Simulation summary

1. Sn2SiSe4 (space group Pc): DFT (r2SCAN) volume 32 Å³ per atom